{"compound": "2×1-reconstructed Si(001), otherwise H-terminated", "system": "reaction AsH2* + H* → AsH* + H2(g) (elimination from an adsorbed fragment; the group's H leaves with the other site's H, and its As atom bonds to that site) at the two atoms of one dimer (Si-AsH2 and Si-H), in-plane supercell area 2.36 nm²", "method": "rev-vdW-DF2//r2SCAN+rVV10", "remark": "not checked against measurements; a structure isn't fully relaxed", "activation energy [eV]": 2.25, "reverse activation barrier measured from the adsorbed final state [eV]": 1.47}
{"compound": "CH3O adsorbed on a (0001) ruthenium surface already carrying 1.3 ethylcyclopentadienyl ligands per square nanometer", "system": "slab cell with a surface area of 1.59 nm²", "method": "rev-vdW-DF2", "minimum bond length from adsorbed-species oxygen to surface ruthenium [Å]": 2.16, "r(C–H) within the adsorbate [Å]": 1.10, "r(C–O) within the adsorbate [Å]": 1.43}